## half-Heusler IrSbTi in F-43m, no. 216, external pressure of 2 GPa
PBEsol+DMFT results
largest persistent d-electron local moment in the paramagnet: 0.056 μ_B
largest equal-time local magnetic moment of any d shell: 1.567 μ_B

## Nb2ReS8Zr in P3m1, no. 156
PBEsol+DMFT results
largest persistent d-electron local moment in the paramagnet: 0.260 μ_B
largest equal-time local magnetic moment of any d shell: 1.695 μ_B
m*/m_band: 1.140

## Al2Nb in P6/mmm, no. 191
PBEsol+DMFT results
largest persistent d-electron local moment in the paramagnet: 0.167 μ_B
largest equal-time local magnetic moment of any d shell: 1.767 μ_B
m*/m_band: 1.132

## ScTiW4 in F-43m, no. 216
PBEsol+DMFT results
largest persistent d-electron local moment in the paramagnet: 0.162 μ_B
largest equal-time local magnetic moment of any d shell: 1.600 μ_B
m*/m_band: 1.064

## marcasite-type RuAs2 in Pnnm, +3% uniaxial strain along [001]
PBEsol+DMFT results
largest persistent d-electron local moment in the paramagnet: 0.048 μ_B
largest equal-time local magnetic moment of any d shell: 1.428 μ_B

## BaNiCl6 in R-3m
PBEsol+DMFT results
largest persistent d-electron local moment in the paramagnet: 0.020 μ_B
largest equal-time local magnetic moment of any d shell: 1.169 μ_B

## Nb3O8W in Pm-3m, no. 221
PBEsol+DMFT results
largest persistent d-electron local moment in the paramagnet: 1.446 μ_B
largest equal-time local magnetic moment of any d shell: 1.894 μ_B
m*/m_band: 3.297

## Br4KPdRb in Pmmm, no. 47
PBEsol+DMFT results
largest persistent d-electron local moment in the paramagnet: 0.006 μ_B
largest equal-time local magnetic moment of any d shell: 0.799 μ_B

## C2Cr2Sr in I4/mmm, no. 139, under biaxial strain of -0.5% in the (001) plane
PBEsol+DMFT results
largest persistent d-electron local moment in the paramagnet: 0.556 μ_B
largest equal-time local magnetic moment of any d shell: 1.957 μ_B
m*/m_band: 1.487

## Ge2LaMnNi in F222, no. 22
PBEsol+DMFT results
largest persistent d-electron local moment in the paramagnet: 2.919 μ_B
largest equal-time local magnetic moment of any d shell: 3.221 μ_B

## Ba2S6SnTi in Fm-3m, no. 225
PBEsol+DMFT results
largest persistent d-electron local moment in the paramagnet: 0.059 μ_B
largest equal-time local magnetic moment of any d shell: 1.454 μ_B

## ScNi3B2 in P6/mmm
PBEsol+DMFT results
largest persistent d-electron local moment in the paramagnet: 0.056 μ_B
largest equal-time local magnetic moment of any d shell: 1.052 μ_B
m*/m_band: 1.169

## Ni2B in I4/mcm
PBEsol+DMFT results
largest persistent d-electron local moment in the paramagnet: 0.069 μ_B
largest equal-time local magnetic moment of any d shell: 1.040 μ_B
m*/m_band: 1.363

## B4Co4Fe2NiPt in Amm2, no. 38
PBEsol+DMFT results
largest persistent d-electron local moment in the paramagnet: 1.642 μ_B
largest equal-time local magnetic moment of any d shell: 2.234 μ_B

## La2Pd2PBiO2 in P4mm, at 10 GPa
PBEsol+DMFT results
largest persistent d-electron local moment in the paramagnet: 0.013 μ_B
largest equal-time local magnetic moment of any d shell: 0.762 μ_B
m*/m_band: 1.016

## MnNi7 in Fm-3m, no. 225
PBEsol+DMFT results
largest persistent d-electron local moment in the paramagnet: 3.582 μ_B
largest equal-time local magnetic moment of any d shell: 3.731 μ_B

## NbNiTa in Ima2, no. 46
PBEsol+DMFT results
largest persistent d-electron local moment in the paramagnet: 0.112 μ_B
largest equal-time local magnetic moment of any d shell: 1.747 μ_B
m*/m_band: 1.108

## CoCu10Pt in C2/m, no. 12
PBEsol+DMFT results
largest persistent d-electron local moment in the paramagnet: 1.486 μ_B
largest equal-time local magnetic moment of any d shell: 1.770 μ_B
m*/m_band: 4.023

## ordered W0.5Mo0.5Pt in P4/mmm, no. 123, same cell size and shape as WMoRh2
PBEsol+DMFT results
largest persistent d-electron local moment in the paramagnet: 0.154 μ_B
largest equal-time local magnetic moment of any d shell: 1.766 μ_B
m*/m_band: 1.068

## C5TiW4 in P-6m2, no. 187
PBEsol+DMFT results
largest persistent d-electron local moment in the paramagnet: 0.218 μ_B
largest equal-time local magnetic moment of any d shell: 1.536 μ_B
m*/m_band: 1.114

## ordered Mo0.5W1.5Ta in Cmm2, no. 35
PBEsol+DMFT results
largest persistent d-electron local moment in the paramagnet: 0.000 μ_B
largest equal-time local magnetic moment of any d shell: 1.737 μ_B
m*/m_band: 1.017

## C4HfNb2Ta in Cmmm, no. 65
PBEsol+DMFT results
largest persistent d-electron local moment in the paramagnet: 0.048 μ_B
largest equal-time local magnetic moment of any d shell: 1.652 μ_B
m*/m_band: 1.037

## CaYRh2 in P4/mmm
PBEsol+DMFT results
largest persistent d-electron local moment in the paramagnet: 0.039 μ_B
largest equal-time local magnetic moment of any d shell: 1.088 μ_B
m*/m_band: 1.065

## Sc3ZrTi2Co6 in Cmmm
PBEsol+DMFT results
largest persistent d-electron local moment in the paramagnet: 0.384 μ_B
largest equal-time local magnetic moment of any d shell: 1.611 μ_B
m*/m_band: 1.649